First-principles data

- V_O in a-In-Ga-Zn-O (In:Ga:Zn = 4:1:1), 174-atom cell, configuration 1: DD-PBE0 + transition-state theory with r2SCAN prefactors (remark: a learned potential made the glass; not checked against measurements) log₁₀(D₀ / cm² s⁻¹) for charge state +2, 100–400 °C -1.0
- a-In-Ga-Sn-O (In:Ga:Sn = 4:1:1) containing an H_i defect: HISS (remark: a learned potential made the glass; not checked against measurements; some of its traps are shallow in r2SCAN, and may ionise in a larger cell) standard deviation across sites of the energy of a hydroxyl next to two trapped electrons relative to the hydride in charge state -1 0.56 eV
- inward hopping of Cl atoms at the RhAl(110) surface with Al/Rh termination, θ = 1.3 Cl atoms nm⁻², penetration from the preferred surface site to the preferred site 2.15–4.3 Å deep: RPBE + harmonic transition-state theory on rescaled rev-vdW-DF2 geometries and vibrations (remark: not checked against measurements; the saddle leads to a state with a displaced host atom) log₁₀(k/s⁻¹) at 200 °C -75.2, log₁₀(k/s⁻¹) at 300 °C -60.0, log₁₀(k/s⁻¹) at 400 °C -49.3
- (101) surface of α-cristobalite SiO2 with 4.9 Q³ silanols/nm², band of the bend of OH bonded to Si (mixed with the Si-O stretch of OH bonded to Si; motion of the slab's own bonds; the higher in wavenumber of 2 such; 4 modes per cell) at the reacting site before the step O-SiMe3* + Al2Me6 → O-Al2Me5* + SiMe4 (earlier: SiMe3(NMe2) binds at O-H and loses NMe2 as HNMe2), supercell cross-section 1.6 nm²: rev-vdW-DF2 (remark: such values missed their lab check in r2SCAN+rVV10) harmonic vibrational frequency (intensity-weighted average) 976 cm-1
- the gas-phase oxidative addition RhCl3 + H2S → RhH(SH)Cl3: ωB97M-V//ωB97X-D3(BJ) (remark: this method missed its lab check on activation energies; a ground state's spin is unsure) activation enthalpy ΔH‡ at 298 K for the singlet pathway from isolated reactants 65.5 kJ/mol
- pristine MgO(100), N atom (in a molecule with no bond to the surface; bonded to 2 C and Hf; one of 3 alike) of intact adsorbed HfCp(NMe2)3, adsorption density 0.71 nm⁻²: r2SCAN ΔSCF on r2SCAN+rVV10 geometries (remark: its lab check passed, but had no case like this) N 1s binding energy (referenced to the vacuum level of the adsorbate-free surface, calibrated to one measured line) 402.97 eV
- amorphous Si3N4 with 4.3 NH2 and 4.3 NH per nm², band of the symmetric N-H stretch of hydrogen-bonded NH2 bonded to Si (one mode per cell) at the reacting site after the step N-H* + Hf(NMe2)4 → N-Hf(NMe2)3* + HNMe2, 1.2 nm² cell: r2SCAN+rVV10 (remark: not checked against measurements; one small patch, and a learned potential made the glass; the product may have lower forms) integrated IR absorption intensity per cell, polarised along the surface normal 0.9 km/mol
- A-La2O3, pair made of an Y dopant on a La site and an O monovacancy, charge -1, spin 1/2, on the O site with 6 La at a mean 2.73 Å, about C1 symmetry, nucleus: La with 7 O at 2.36 to 2.84 Å, with the most spin: PBEsol on HSE06 geometries (remark: this charge is never the stable one; the defect's images may have set the spin's place) Voronoi spin population of the atom 0.076 electrons
- aqueous HF-assisted H2O2 oxidation of the Ge-H bond of Ge(GeH3)3-H, a cluster model for germanium, one-step oxidation mechanism, with 3 additional explicit waters, etchant as a preformed complex at 1 M: ωB97M-V/C-PCM//B3LYP-D4 (remark: this method missed its lab check) ΔG(separated reactants → reactant complex) at 25 °C 46.2 kJ/mol, relative Gibbs energy of the post-reaction complex (25 °C, separated reactants as zero) -328.8 kJ/mol
- atomic Si on Si-precovered Rh(211) (4.5 Si/nm²), cell cross-section 1.78 nm^2: r2SCAN+rVV10//rev-vdW-DF2 (remark: the same calculation in rev-vdW-DF2 missed its lab check on clean surfaces; the slab's lower magnetic state isn't used) E_f (vs. SiH4(g), H2(g)) -1.87 eV
- hydroxylated monoclinic ZrO2(-111), with 4.5 bridging OH per nm², C atom (in C9H17N2O3Zr; bonded to 3 H and N; one of 4 alike) of the adsorbed product of the step O-Zr(C5H5)(NMe2)2* + O3 → O-Zr(NMe2)2(C5H5O3)* (earlier: ZrCp(NMe2)3 binds at O-H and loses NMe2 as HNMe2), coverage 0.75 per nm²: r2SCAN ΔSCF on r2SCAN+rVV10 geometries (remark: not checked against measurements; the product may have lower forms) initial-state part of the C 1s shift (relative to C bonded to 3 H and N in gaseous ZrCp(NMe2)3) 0.29 eV
- Si(100)(2×1)-H, one H per dimer atom, with F substituted for H at 6.8 nm⁻², one impact of a neutral 25 eV Ar atom, incident along the surface normal, aim point 0.1 Å from the topmost Si, trajectory 0.59 Å from F (1.5 Å above the top) and 0.10 Å from a top Si, T = 0 K, depth measured down from the topmost host atom (negative above): r2SCAN molecular dynamics (remark: one trajectory, not a mean) E_kin,slab(t = 1.2 fs) 0.00 eV, E_kin,slab(t = 7.1 fs) 0.00 eV, E_kin,slab(t = 13.1 fs) 0.06 eV, E_kin,slab(t = 19.7 fs) 3.07 eV, E_kin,slab(t = 21.3 fs) 5.28 eV, E_kin,slab(t = 30.3 fs) 16.23 eV